Calculated properties

Formula, Symmetry, Case, Functional, Remark, Formation energy [eV]
SnSi5, P31m, "neutral Si vacancy (site 5 of 5), Si-rich limit, 36-atom supercell", PW91, doubtful: it includes the strain energy of another functional's geometry, 3.19
NaV3O8, P21/m, "neutral O interstitial, 48-atom cell, from the pure elements", RPBE, doubtful: it includes the strain energy of another functional's geometry, 1.06
GeSi5N8, Pm, "neutral Si vacancy (site 2 of 5), 28-atom cell, from the pure elements", PET-OMat-S (machine-learned potential), -, 11.18
Al2GaN3, Cm, "neutral N vacancy (site 6 of 6), 24-atom cell, chemical potentials of the pure elements", r2SCAN+D3(BJ), doubtful: it includes the strain energy of another functional's geometry, 6.08
B1 SrTe, -, "neutral Sr vacancy, Te-rich limit, 32-atom supercell", PET-OMat-S (machine-learned potential), -, 1.89
SnCd2Se3, P-3m1, "neutral interstitial Sn, 24-atom cell, chemical potentials of the pure elements", DFT (LDA), doubtful: it includes the strain energy of another functional's geometry, 1.35
AlGaO3, R3m, "neutral Al vacancy (6-fold site), 40-atom cell, chemical potentials of the pure elements", PET-OMat-S (machine-learned potential), -, 10.53
AlGa2InP4, Amm2, "neutral P on the In site, 32-atom cell, chemical potentials of the pure elements", DFT-r2SCAN, -, 2.64
TiZrH4, C2/m, "neutral O interstitial, 24-atom cell, chemical potentials of the pure elements", DFT-PBEsol, -, -2.95
Al3Ti, C2/m, "neutral Ti vacancy, Ti-rich limit, 24-atom supercell", PET-OMat-S (machine-learned potential), -, 2.04
In2PAs, P-4m2, "neutral As vacancy, 32-atom cell, chemical potentials of the pure elements", PET-OMAD-S (machine-learned potential), -, 2.25
Al2GaInO6, R3, "neutral In on the Al site (site 1 of 2), 40-atom cell, chemical potentials of the pure elements", SevenNet-0 (machine-learned potential), -, 4.27
PdLi2H4, I4/mmm, "neutral interstitial H, 28-atom cell, chemical potentials of the pure elements", vdW-DF-C09, doubtful: it includes the strain energy of another functional's geometry, 1.05
fcc Ru, -, "neutral N interstitial, 27-atom cell, chemical potentials of the pure elements", DFT-PBE, doubtful: it includes the strain energy of another functional's geometry, 1.08
HgGeSb2Te5, P3m1, "neutral interstitial Sb, 36-atom cell, chemical potentials of the pure elements", rev-vdW-DF2, doubtful, 1.17
Cd2MgPAs, P3m1, "neutral Cd vacancy (next to 3 As, 3 Cd and 1 P), 30-atom cell, chemical potentials of the pure elements", DFT (LDA), doubtful: it includes the strain energy of another functional's geometry, 1.26
TaScO4, I41md, "neutral Ta vacancy, 36-atom cell, chemical potentials of the pure elements", DFT-PBE, -, 17.50
Sc2InAlN4, Pmm2, "neutral Al-on-In antisite, 32-atom cell, from the pure elements", PET-OMat-S (machine-learned potential), -, -3.00
GaIn2PAs2, P3m1, "neutral P vacancy, 24-atom cell, chemical potentials of the pure elements", DFT-PBE, doubtful, 2.32
ZnGaInO4, R3m, "neutral In vacancy, 28-atom cell, chemical potentials of the pure elements", DFT-PBE, doubtful: it includes the strain energy of another functional's geometry, 8.20
Sn3Si5, P-43m, "neutral Sn on the Si site (next to 1 Si and 3 Sn), Sn-rich limit, 32-atom supercell", DFT-r2SCAN, -, 0.35
MoN, P63/mmc, "neutral Mo vacancy (site 2 of 2), N-rich limit, 32-atom supercell", PET-OMat-S (machine-learned potential), -, -0.94
zinc-blende SiGe, F-43m, "neutral Si-on-Ge antisite, 54-atom cell, Ge-rich", DFT (LDA), doubtful: it includes the strain energy of another functional's geometry, -0.09
Al2NP, R3m, "neutral N interstitial, 28-atom cell, from the pure elements", DFT-PBE, doubtful: it includes the strain energy of another functional's geometry, 1.24